Computed values

* O-vacancy defect near the interface of an amorphous Al2O3 film on amorphous In3GaZn2O8, 4.2 Å into the amorphous Al2O3 from interface 1, at a site bonded to 3 Al, Fermi level at the VBM of amorphous In3GaZn2O8, against O2 molecules: HISS (remark: one site in one model; not converged with the cell's size; a lower structure may be missing; not checked against measurements) defect formation energy E_f for q = +2 -1.79 eV
* Ti(N(CH3)2)2Cl adsorbed on N/Ti-terminated TiN(100): r²SCAN+rVV10//rev-vdW-DF2 (remark: the same calculation in rev-vdW-DF2 missed its lab check) ΔE_form, energy zero set by solid Ti and CH4, NH3, HCl and H2 gases -0.70 eV
* adsorbed CH3C(CH2)NH on Cu(111): r²SCAN+rVV10//rev-vdW-DF2 (remark: the same calculation in rev-vdW-DF2 missed its lab check) formation energy E_f with respect to gaseous CH4, NH3 and H2 3.00 eV
* Rh(CH3NC(CH2)NCH3)(CO)2 adsorbed on Si-terminated MnP-type RhSi(011) (axes b < a < c): rev-vdW-DF2 (remark: this method missed its lab check) ΔE_form, energy zero set by solid Rh and CH4, NH3, H2O and H2 gases 5.98 eV
* adsorbed Pt(CH2)(CH3) on Pt(111): r²SCAN+rVV10//rev-vdW-DF2 (remark: the same calculation in rev-vdW-DF2 missed its lab check) formation energy (reference species: Pt(s), CH4(g), H2(g)) 1.37 eV
* CCO adsorbed on Ru(0001) precovered with 13.8 O per nm², 1.02 nm² cell: optB88-vdW//rev-vdW-DF2 (remark: the same calculation in rev-vdW-DF2 missed its lab check on clean surfaces) formation energy E_f with respect to gaseous CH4, H2O and H2 4.14 eV, coverage-induced change in adsorption energy from the clean surface (positive if weaker) 1.72 eV
* (N2)_i in a-InGaO (In:Ga = 3:1), at a site beside a void where it rests at charge 0 as an N2 molecule, with N bonded to no metal, and N bonded to no metal, Fermi level at the conduction band minimum, against N2 gas: DD-PBE0 (remark: a learned potential made the glass; not checked against measurements; without dispersion; one site in one model) E^f (q = 0) 1.55 eV
* O interstitial in amorphous Ga-Zn-O (Ga:Zn = 5:1), at a site where it rests at charge 0 as a peroxide ion, with O bonded to Ga at 1.90 Å, and O bonded to Ga at 1.92 Å, Ga at 2.01 Å, Fermi level at the conduction band minimum, against ½O2: HSE06 (relaxed in HSE06) (remark: a learned potential made the glass; not checked against measurements, and a related check on crystals missed; one site in one model) E^f (q = 0) 1.25 eV, E^f (q = -1) -0.02 eV, E^f (q = -2) -2.00 eV
* SiCl2N(C(CH3)(NCH3))(CH3)* on Ni-terminated δ-Ni2Si(100) (b < a < c setting): r²SCAN+rVV10//rev-vdW-DF2 (remark: the same calculation in rev-vdW-DF2 missed its lab check) ΔE_form against gas-phase CH4, NH3, SiH4, HCl and H2 0.11 eV
* N occupying the oxygen site in amorphous 3:1:1 In-Ga-Zn oxide, at an O site originally bonded to In at 2.12 Å, In at 2.24 Å, In at 2.34 Å, In at 2.37 Å, Fermi level at the conduction band minimum, against ½N2 and ½O2: DD-PBE0 (remark: a learned potential made the glass; not checked against measurements, and a related check on crystals missed; a single hole may be bound too weakly; one site in one model) E^f (q = 0) 4.85 eV
* one F atom replacing one O atom in amorphous In-Zn oxide (In:Zn atomic ratio 1:5), at an O site originally bonded to Zn at 1.94 Å, Zn at 1.94 Å, Zn at 1.96 Å, Zn at 1.96 Å, Fermi level at the conduction band minimum, against ½F2 and ½O2: r2SCAN (remark: a learned potential made the glass; not checked against measurements; one site in one model; includes a lasting rearrangement of the glass) E^f (q = +1) -1.06 eV
* Cl interstitial in amorphous Ga-Zn-O (Ga:Zn = 1:5), at a site where it rests at charge -1 as a chloride ion, with Cl bonded to Zn at 2.38 Å, Zn at 2.42 Å, Zn at 2.57 Å, Zn at 2.74 Å, Fermi level at the conduction band minimum, against ½Cl2: HSE06 (remark: a learned potential made the glass; not checked against measurements; one site in one model; includes a lasting rearrangement of the glass) E^f (q = -1) -1.49 eV